Mo2RhCo (space group P4/mmm) by LDA => mean Fermi velocity 5.154 10⁵ m/s, shear modulus (Hill average) 152.2 GPa, Young's modulus (Hill average) 393.3 GPa, elastic constant C11 599.5 GPa, elastic constant C12 129.2 GPa, elastic constant C13 220.5 GPa
PuNi3 (space group Pm-3m) by LDA (VWN) => mean Fermi velocity 0.933 10⁵ m/s
PbS (space group Pm-3m), at 6 GPa by PBEsol => mean Fermi velocity 5.901 10⁵ m/s
TaMoIrRh (space group Pmmm) by PBEsol (remark: doubtful) => mean Fermi velocity 5.611 10⁵ m/s
Heusler TiFe₂Ga by r2SCAN (remark: doubtful) => mean Fermi velocity 2.054 10⁵ m/s, spin polarisation near the Fermi level -59.72 %, largest spin moment on one atom 2.493 μB
NbAu₂ (space group No. 191), -3% (11-20) biaxial strain by rev-vdW-DF2 (remark: doubtful) => mean Fermi velocity 5.584 10⁵ m/s
Ba2CoAu (space group R3m) by LDA (remark: doubtful) => mean Fermi velocity 2.003 10⁵ m/s
CdSbAs (space group P3m1) by r2SCAN (remark: doubtful) => mean Fermi velocity 8.235 10⁵ m/s
L12 TiPt3 (space group Pm-3m), +0.5% uniaxial strain along [001] by r2SCAN => mean Fermi velocity 2.660 10⁵ m/s, energy relative to the unstrained cell 0.238 meV/atom, uniaxial stress, positive in tension 1.104 GPa
DyCsSe₂ (space group No. 166), cell parameters taken from DyTlSe₂ by PBEsol => mean Fermi velocity 0.438 10⁵ m/s, spin polarisation near the Fermi level -99.98 %, largest spin moment on one atom 4.805 μB
Ti₃Sn (space group No. 221) by WC (remark: doubtful) => mean Fermi velocity 1.845 10⁵ m/s
HgIrLi2 (space group I4/mmm) by LAK (remark: doubtful) => mean Fermi velocity 6.863 10⁵ m/s